Computed values

* In3AlSb4 (space group Pm): DFT-PBEsol volume 33 Å^3/atom
* monoclinic ordered Sn0.5Si0.5O2 (space group C2, No. 5), (100) in-plane biaxial strain of +3%: DFT-PBE volume 20 Å^3/atom
* Re4Ag (space group I4/mmm): SevenNet-l3i5 (machine-learned potential) ΔHf 0.2 eV atom⁻¹
* tetragonal SnVGe2 (space group P-4m2, No. 115): vdW-DF-cx (remark: doubtful) avg. Fermi velocity vF 2.141 10⁵ m/s
* pyrochlore indium germanate, (001)-plane biaxial strain: +3.6%, cell clamped out of plane: GLLB-SC (remark: doubtful) hole conductivity effective mass (directional harmonic mean) 1.204 m0
* tetragonal Si5CGe4 (space group I-4m2, No. 119), (001)-plane biaxial strain: +2%, cell clamped out of plane: PET-OMAD-S (machine-learned potential) strain energy per atom 9.376 meV per atom, average in-plane stress (tensile positive) 3.861 GPa
* cubic ordered ZnTe0.25Se0.75 (space group P-43m, No. 215): DFT-r2SCAN bulk modulus K 61 GPa
* hexagonal diplatinum silicide (Pt2Si) (space group P6_3/mmc, No. 194): LAK calculated energy band gap 0.0 eV
* Ti2N2O (space group Cmc21): DFT-PBE distance from N to its farthest first-shell neighbor 1.930 angstrom
* rhombohedral FeF3 (space group R-3c): DFT (LDA) (remark: not the ground state) net magnetization 1.2 μB/atom
* AuScO2 (space group P63/mmc), +1.5% biaxial strain in the (0001) plane: DFT-PBEsol hole conductivity effective mass (directional harmonic mean) 0.655 m0, strain energy per atom 3.722 meV per atom, average in-plane stress (tensile positive) 3.034 GPa
* KLaRu2O6 (space group Amm2), +4.5% biaxial strain in the (001) plane: DFT-PBEsol (remark: without LO-TO splitting) highest phonon wavenumber at q = 0 (without LO–TO splitting) 629 cm^-1